Computed values

Calculations on a neutral Pt vacancy in PtPdSi in F-43m (24-atom cell) with rev-vdW-DF2 yield a density of states within about 0.4 eV of the Fermi energy of 0.420 states/eV per atom.

With r2SCAN meta-GGA, we obtain for Fe2VTi in P4/mmm (under +1% of biaxial strain in the (001) plane) (remark: doubtful) a density of states within about 0.4 eV of the Fermi energy of 0.675 states/eV per atom, a degree of spin polarisation around EF of 33.27 % and a max. atomic spin moment ms of 1.536 μB.

With PW91, we obtain for gamma′-Co3Nb a density of states within about 0.4 eV of the Fermi energy of 1.044 states/eV per atom.

With r2SCAN+SOC, we obtain for a Ta dopant on a Ti site (TaTi) in FeB-type TiSi (25% Ta) (remark: doubtful: the average over energy may be far from the value at the Fermi level itself, and can even change the other way) a density of states within about 0.4 eV of the Fermi energy of 0.423 states/eV per atom.

Calculations on CSi5 in I-4m2 with DFT-LDA yield a density of states within about 0.4 eV of the Fermi energy of 0.099 states/eV per atom.

With DFT-LDA, we obtain for Br substituting for Te (next to 6 Ge) in Ge2SbGaTe5 in P3m1 (5% Br) (remark: doubtful: the average over energy may be far from the value at the Fermi level itself, and can even change the other way) a density of states within about 0.4 eV of the Fermi energy of 0.326 states/eV per atom.

With DFT (PBE), we obtain for P substituting for Ge (site 1 of 3) in Pb2Si3Ge5 in I-4m2 (4% P) a density of states within about 0.4 eV of the Fermi energy of 0.136 states/eV per atom.

Calculations on D03 Fe3Co in Fm-3m with DFT (PBEsol) yield a density of states within about 0.4 eV of the Fermi energy of 0.736 states/eV per atom, a degree of spin polarisation around EF of -1.11 %, a max. atomic spin moment ms of 2.534 μB and a mixing energy relative to Fe and Co in the Im-3m structure of -44.11 meV/atom.

Calculations on a neutral B vacancy (site 3 of 3) in MoB2 in P63/mmc (48-atom cell) with r2SCAN meta-GGA yield a density of states within about 0.4 eV of the Fermi energy of 0.284 states/eV per atom.

With DFT (PBE), we obtain for a neutral Al-on-N antisite (site 1 of 2) in Hf4AlN3 in P63/mmc (48-atom cell) a density of states within about 0.4 eV of the Fermi energy of 0.258 states/eV per atom.

With PBE+D3(BJ), we obtain for a Bi dopant on a Te site (BiTe) in PtSTe in P-3m1 (1 in 8) a density of states within about 0.4 eV of the Fermi energy of 0.427 states/eV per atom.

With DFT (PBE), we obtain for Ag3Li in Fmmm a density of states within about 0.4 eV of the Fermi energy of 0.291 states/eV per atom.